DFT results

Formula; Space group; System; Functional; Remark; Result
bixbyite Y2O3 exposing an adsorbate-free (111) plane; -; "surface Y atom (bonded to 6 O; 1.0 Å below the surface's top heavy atom; one of 4 alike)"; r2SCAN on r2SCAN+rVV10 geometries; -; "Bader effective charge of yttrium in the ground state 2.19 e; net Bader charge of the core-ionized yttrium atom, core-hole charge included 2.51 e; spread of initial-state Y 3d5/2 binding-energy shifts over like sites (maximum minus minimum) 0.09 eV"
columbium; Im-3m, #229; Y replacing Nb at the coherent twin interface with (112) twin plane, after sliding sideways from the ideal structure; r²SCAN; -; "Bader charge of Y at the site nearest the fault plane 1.12 e; dNN(Y), site closest to fault plane 2.914 Å; net atomic charge of Y from Bader analysis, far from the fault 1.12 e; shortest interatomic distance to Y at a site far from the fault 2.977 Å; ΔV_rel at a site remote from the fault plane 9.3 Å^3"
BN; F-43m; Y on B's site at the intrinsic stacking fault on (111), charge 0; r²SCAN; -; "Bader charge of Y at the site nearest the fault plane 1.92 e; dNN(Y), site closest to fault plane 1.992 Å; net atomic charge of Y from Bader analysis, far from the fault 1.89 e; shortest interatomic distance to Y at a site far from the fault 1.97 Å; ΔV_rel at a site remote from the fault plane 18.3 Å^3"
elemental ruthenium; P6_3/mmc, #194; Y replacing Ru at the coherent twin interface with (10-11) twin plane; r²SCAN; -; "Bader charge of Y on the tighter site in the fault plane 1.41 e; Y nearest-neighbour distance at the tighter fault-plane site 2.642 Å; net atomic charge of Y from Bader analysis, far from the fault 1.47 e; shortest interatomic distance to Y at a site far from the fault 2.744 Å; ΔV_rel at a site remote from the fault plane 10.0 Å^3"
single Y atom inserted into an amorphous SiN:H network with 20 at.% H; -; charge +1, mean over cells; r²SCAN; the glass is a bond-switching model; "Y Bader charge, transition-state configuration of migration 2.13 e; total magnetic moment at the transition state of migration 0 μ_B; nearest-neighbor distance of Y at the transition state of migration 2.16 Å; E_strain(TS) of the amorphous host, migration 7.12 eV"
interstitial Y in amorphous WN; -; relaxed from the largest voids, mean over sites; r²SCAN; a learned potential made the glass; "atoms-in-molecules (AIM) charge on Y at the saddle of the easiest diffusion jump 1.98 e; atomic volume of Y from Bader analysis, saddle point of the easiest hop 13.1 Å^3; local moment on the Y atom at the top of the lowest migration barrier 0.0 μ_B; nearest-neighbour distance of Y at the saddle point of the lowest-barrier hop 2.19 Å"
Y/1T-PtS2 monolayer with one upper-face S monovacancy (one Y atom, no substrate); -; where it lands from below; r2SCAN+rVV10; -; "Bader partial charge of yttrium 1.88 e; local magnetic moment on the Y atom from Hirshfeld partitioning 0.01 μ_B; total magnetic moment 1 μ_B; shortest Y-S distance 2.51 Å; shortest Y-Pt distance 2.67 Å"
copper; Fm-3m, #225; yttrium on the copper sublattice at the γus configuration for (111) slip by 1/6[11-2]; r²SCAN; -; "Bader charge of Y at the site nearest the fault plane 1.52 e; dNN(Y), site closest to fault plane 2.638 Å; net atomic charge of Y from Bader analysis, far from the fault 1.51 e; shortest interatomic distance to Y at a site far from the fault 2.656 Å; ΔV_rel at a site remote from the fault plane 16.6 Å^3"
single Y atom on free-standing monolayer 1H-MoS2 with one S of the top layer substituted by O; -; where it lands from below; r2SCAN+rVV10; -; "Bader partial charge of yttrium 1.72 e; local magnetic moment on the Y atom from Hirshfeld partitioning 0.16 μ_B; total magnetic moment 1 μ_B; shortest Y-S distance 2.44 Å; shortest Y-Mo distance 3.44 Å"
single-atom Y on a suspended graphene monolayer with a 21.8° misorientation tilt grain boundary built from pentagons and heptagons; -; where it lands; r2SCAN+rVV10; -; "Bader partial charge of yttrium 1.42 e; shortest Y-C distance 2.43 Å"
gallium monophosphide; F-43m, #216; Y replacing Ga at the coherent twin interface with (111) twin plane, a rotation twin, charge 0; r2SCAN (VASP); -; "Bader charge of Y at the site nearest the fault plane 1.8 e; distance from Y on the site closest to the fault plane to its nearest P neighbor 2.636 Å; off-center displacement of Y at the site closest to the fault plane 0.03 Å; net atomic charge of Y from Bader analysis, far from the fault 1.8 e; shortest nearest-neighbour distance d(Y–P) at a site remote from the fault 2.636 Å; off-center displacement of Y far from the fault 0.02 Å"
one Y atom on a free-standing 1H-MoSe2 sheet with an isolated Mo vacancy; -; where it lands; r2SCAN+rVV10; -; "Bader partial charge of yttrium 1.76 e; local magnetic moment on the Y atom from Hirshfeld partitioning 0.05 μ_B; total magnetic moment 3 μ_B; shortest Y-Se distance 2.58 Å"